DFT results

Task: estimate the DFT-r2SCAN result for TaNSe (#14) (-1.6% uniaxial strain along [010]).
Answer: volume 14.6 Å³/atom

Task: estimate the DFT-PBE result for CsKPb2I6 (#123).
Answer: hole mass (harmonic mean over directions) 0.111 m_e

Task: estimate the DFT (LDA) result for GaInAs2 (#156) (on the lattice of GaInP2).
Answer: mean distance to the nearest neighbour 2.405 Å and mean distance from the As site to its 4 nearest neighbours 2.433 Å

Task: estimate the PET-OMat-S (machine-learned potential) result for In7AlP6Sb2 (Pm).
Answer: shear modulus (Hill average) 27.17 GPa, Young's modulus (Hill average) 69.39 GPa, Poisson's ratio (Hill average) 0.277, Vickers hardness (empirical estimate) 4.103 GPa, longitudinal speed of sound in a polycrystal 4.339 km/s and transverse speed of sound in a polycrystal 2.410 km/s